At the r2SCAN+rVV10//rev-vdW-DF2 level, the reaction AlH(CH3)2* → AlH(CH3)* + CH3* on Al-terminated γ-TiAl(110) precovered with 7.3 I per nm² (surface cell area 1.37 nm²) (remark: the same calculation in rev-vdW-DF2 missed its lab check on clean surfaces' barriers; the surface itself rearranges; an adsorbed state may be short-lived; the layer rearranges into a lower form than its reference; the layer has a lower arrangement that the search missed; the barrier may be too high, as the path starts above the reactants' lowest state; counts from the reactant's rearranged layer; the top may be too high, as its layer is in a higher form than the reactant's; the search may have missed a lower arrangement of the layer; may include a further rebuilding of the surface; no saddle was found on the path; the slab's lower magnetic state isn't used) shows a maximum energy along the proposed path relative to the separately adsorbed products of 0.91 eV. At the optB88-vdW//rev-vdW-DF2 level, Al(CH$_3$)$_3$* ⟶ Al(CH$_3$)$_2$* + CH$_3$* on Al/Co-terminated CoAl(110) with a CO areal density of 6.6 per nm² (surface cell area 0.91 nm²) (remark: the same calculation in rev-vdW-DF2 missed its lab check on clean surfaces' barriers; the layer rearranges into a higher form than its reference, and a lower one may exist; no saddle, as the path falls straight to the products; DFT didn't follow the whole path) shows a maximum energy along the proposed path relative to the separately adsorbed products of 0.99 eV and an E$_a$,app along the proposed path (gas-phase reactant as reference) of -0.68 eV. According to RPBE//rev-vdW-DF2, the reaction SiH2I2* → SiHI2* + H* on Si-terminated MnP-type RhSi(011) (axes b < a < c) precovered with 8.8 Cl per nm² (1.58 nm² cell) (remark: no saddle, and the path may rise further) has a maximum energy along the proposed path relative to the separately adsorbed products of 1.28 eV. According to rev-vdW-DF2, the reaction SiH4* → SiH3* + H* on Ni/Si-terminated NiSi(111) precovered with 1.3 iPr-amd per nm² (1.54 nm² cell, iPr-amd: N,N'-diisopropylacetamidinate) (remark: this method missed its lab check on clean surfaces' barriers; no saddle was found on the path) has a maximum energy along the proposed path relative to the separately adsorbed products of 1.16 eV. According to r2SCAN+rVV10//rev-vdW-DF2, the HI* dissociation step to H* + I* on RhAl(110), Al/Rh termination, 7.9 P per nm² precoverage (surface cell area 1.01 nm²) (remark: the same calculation in rev-vdW-DF2 missed its lab check on clean surfaces' barriers; the surface itself rearranges; the layer rearranges into a lower form than its reference; the layer has a lower arrangement that the search missed; the search may have missed a lower arrangement of the layer; the products may have a lower form, or attract; no saddle, as the path falls straight to the products; a reactant or product has no intact minimum) has a maximum energy along the proposed path relative to the separately adsorbed products of 0.42 eV. According to r2SCAN+rVV10//rev-vdW-DF2, SiH$_3$Cl(ads) → SiH$_3$(ads) + Cl(ads) on WSi$_2$(112) (tetragonal, Si termination, W precoverage 18.5 nm⁻²) (surface cell area 1.24 nm²) (remark: the same calculation in rev-vdW-DF2 missed its lab check on clean surfaces' barriers; an adsorbed state may be short-lived; the layer is metastable; no saddle, as the path falls straight to the products; a reactant or product has no intact minimum) has a maximum energy along the proposed path relative to the separately adsorbed products of 1.74 eV.